F-terminated amorphous SiO₂ (4.1 F nm⁻²), reaction F* + aniline → NHPh* + HF, in-plane cell area 1.45 nm², pressure of the gas 10 Pa by transition-state theory on r2SCAN+rVV10 (remark: this method missed its lab check on sticking probabilities; one patch of a glass that a learned potential made; the slab has a lower form) → Arrhenius activation energy at 250 °C, relative to the adsorbed state 1.31 eV, log10(ν / s⁻¹) of the reaction out of the adsorbed state at 250 °C 11.7, log10(k/s⁻¹) from the adsorbed state at 250 °C -0.9, log10 of the rate constant of the reverse reaction in s⁻¹ at 250 °C 9.1, log10 of the reactive sticking coefficient at 250 °C -12.2